{"compound": "wz-Al₀.₇₅Sc₀.₂₅N:Mg,Si with 8.33% Mg and 8.33% Si as percentages of all cation sites", "system": "stress-free, one quasi-random Al28Sc12Si4Mg4N48 cell, single domain", "method": "DFT (LDA)", "remark": "the same calculation in r2SCAN+rVV10 missed its lab check", "piezoelectric coefficient d33 [pm/V]": 20.4, "piezoelectric coefficient d31 [pm/V]": -7.5, "piezoelectric coefficient d15 [pm/V]": -3.1, "d33,f of a substrate-clamped film along the c axis [pm/V]": 11.49}
{"compound": "aq. reaction producing SiH₃(OH) + SiF₃(OH) from SiF₃(OSiH₃) + H₂O", "system": "undissociated molecules at 1 mol/L in pure water, no explicit solvent", "method": "ωB97M-V/C-PCM//B3LYP-D4", "remark": "checked against only a few measurements", "Gibbs free energy change for the reaction at 25 °C [kJ mol⁻¹]": 2.2}
{"compound": "amorphous SiO₂ with 4.1 OH/nm²", "system": "MoO2Cl2 adsorbed on a full inhibitor layer of (diethylamino)trimethylsilane (bound by SiMe3(NEt2) + H* → SiC3H9* + C4H11N; 2.8 per nm²), 1.45 nm² cell", "method": "r2SCAN+rVV10", "remark": "not checked against measurements; one patch of a glass that a learned potential made; the slab has a lower form", "molecular adsorption energy, E(surface + molecule) − E(surface) − E(molecule) [eV]": -0.47}
{"compound": "Mo", "space_group": "Im-3m", "system": "P trapped at a vacancy, vacancies in equilibrium, under 1 bar each of PH3 and H2, if no compound forms", "method": "r2SCAN+rVV10 on rescaled r2SCAN geometries", "remark": "not checked against measurements; beyond the dilute limit, so only a formal value", "log₁₀ solubility of P (P/host atomic ratio) at 100 °C": 4.5, "log₁₀ solubility of P (P/host atomic ratio) at 400 °C": 3.2, "log₁₀ solubility of P (P/host atomic ratio) at 800 °C": 2.8}
{"compound": "amorphous 3:1:2 indium-gallium-zinc oxide", "system": "12 Ga atoms, defect-free, quenched sample 4", "method": "DFT-r2SCAN", "remark": "such values missed their lab check; a learned potential made the glass", "site-averaged absolute value of C_Q for ⁷¹Ga (all Ga sites) [MHz]": 16.4, "mean abs(C_Q) of ⁷¹Ga (9 sites, Ga–O CN = 4) [MHz]": 15.4, "mean abs(C_Q) of ⁷¹Ga (3 sites, Ga–O CN = 5) [MHz]": 19.2}
{"compound": "bare Ru(0001)", "system": "(cyclopentadienyl)tris(dimethylamido)hafnium adsorbed on a full inhibitor layer of hexanethiol (bound by HexSH → C6H13S* + ½ H2; 5.7 per nm²), less one molecule per cell,, 1.57 nm² cell", "method": "transition-state theory on rev-vdW-DF2//r2SCAN+rVV10", "remark": "not checked against measurements; with estimated vibrations", "decadic logarithm of the molecular desorption rate constant in s⁻¹ at 150 °C": 12.7}
{"compound": "pristine platinum (111) substrate", "system": "Cl atom (bonded to 3 Pt of the surface) of reacted SiMe3Cl (split into C3H9Si (on Pt) and Cl (on Pt)), coverage 0.94 per nm²", "method": "r2SCAN+rVV10", "remark": "other products may be lower", "smallest r(Cl–Pt) to a substrate atom [angstrom]": 2.47, "maximum Cl–Pt bond distance to the substrate [angstrom]": 2.49, "z coordinate relative to the highest non-hydrogen atom of the slab without adsorbate [angstrom]": 1.8}
{"compound": "4H hexagonal metallic silver", "system": "r2SCAN structure", "method": "LAK + Boltzmann transport with a constant mean free path", "remark": "the same calculation in r2SCAN missed its lab check", "effective carrier density derived from the magnitude of the averaged Hall coefficient at 295 K [×10²² cm⁻³]": 8.34, "Hall mobility μ_H at 295 K per nanometer of mean free path [cm² V⁻¹ s⁻¹]": 0.871}
{"compound": "the gas-phase dissociation CH2NHMe → CH2=NH + CH3", "system": "parent molecule: methylaminomethyl radical", "method": "B2GP-PLYP-D3(BJ)//ωB97X-D3(BJ)", "remark": "not checked against measurements", "bond cleavage energy at 0 K [eV]": 0.82}
{"compound": "Al(Me-amd)(CH₃)₂ adsorption on the Al/Sc-terminated (111) surface of Al₃Sc", "system": "Me-amd: N,N'-dimethylacetamidinate", "method": "detailed balance with unit sticking on optB88-vdW//rev-vdW-DF2", "remark": "the same calculation in rev-vdW-DF2 missed its lab check on binding energies", "log10 of the rate constant for desorption in s⁻¹ at 200 °C": 6.7, "log10 of the rate constant for desorption in s⁻¹ at 300 °C": 9.2, "log10 of the rate constant for desorption in s⁻¹ at 400 °C": 10.8}
{"compound": "gaseous Zr(MeCp)(OMe)", "system": "name: methoxo(methylcyclopentadienyl)zirconium", "method": "r2SCAN-D4//ωB97X-D3(BJ)", "remark": "not checked against measurements", "IP_vert [eV]": 5.77, "adiabatic ionization energy [eV]": 5.71, "EA_v [eV]": 0.31}
{"compound": "NiSi2", "space_group": "Fm-3m", "system": "(111) surface, outer planes as cut: Si/Si/Ni/Si at depths of 0.0/1.6/2.4/3.1 Å", "experiment": "NiSi2 (Fm-3m): work function 5.03 eV", "method": "rev-vdW-DF2", "remark": "not checked against measurements", "E_vac − E_F [eV]": 5.20}